Computed values

compound & case & functional & remark & VBM depth below vacuum [eV] \\
\hline
Mo2S3Se & sheet, biaxial strain ε_∥ = +1% & HSE06@PBE & doubtful & 6.14 \\
GeSb2SeTe3 & sheet, in-plane uniaxial ε = +3.6%, ⊥ shortest lattice translation & DFT-PBEsol & doubtful & 5.72 \\
ZnGa2Se4 & sheet, on the lattice of ZnGa2S4 & DFT-PBEsol & - & 4.25 \\
HfZrS4 & sheet, +3% biaxial strain in its plane & DFT-PBE & - & 6.55 \\
Hf4Se3S5 & sheet & DFT-PBEsol & - & 5.84 \\
GeSSe & sheet, lattice parameters set to SnSSe values & BLYP+SOC & doubtful & 6.02 \\
BSb & sheet & PBEsol0 & - & 5.09 \\
WMo3S8 & sheet, biaxial strain ε_∥ = +0.8% & DFT-PBEsol & - & 5.73 \\
WS2 & sheet & DFT-PBEsol & - & 5.73 \\
WTe2 & sheet, -1.6% uniaxial strain in its plane, at right angles to a shortest lattice vector & PW91 & - & 4.74 \\
NaSbSeTe & sheet, +2.4% uniaxial strain along a shortest lattice vector, other dimensions held & RPBE & - & 5.08 \\
InScSb2Te6 & sheet & HSEsol & doubtful & 5.28 \\
Sb2SeTe2 & sheet & HSE06@PBE & doubtful & 4.97 \\
SnGeSeTe & sheet, +2% uniaxial strain along the shortest lattice vector & rev-vdW-DF2 & doubtful & 4.97 \\
MoTe2 & sheet, biaxial strain ε_∥ = -1% & DFT (LDA) & - & 5.11 \\
Sb3InSe2Te4 & sheet, in-plane uniaxial ε = -0.75%, ⊥ shortest lattice translation & DFT (LDA) & doubtful & 5.21 \\
BiSbSe3 & sheet & DFT-PBE & - & 5.64 \\
Ga2AlIn3Se6 & sheet, biaxial strain ε_∥ = +1.2% & PW91 & doubtful & 5.85 \\
Li3Ga2FeS6 & sheet & r2SCAN+rVV10 & not the ground state & 6.83 \\
PtSn3S8 & sheet & WC & - & 6.50 \\
Pb2SSe & sheet & WC & doubtful & 4.49 \\
YCl3 & sheet & rSCAN & - & 8.81 \\
AsP & sheet & HSE06@PBE & - & 4.81 \\
La2O2Bi2Se3S & sheet & revPBE+D3(BJ) & doubtful & 5.10 \\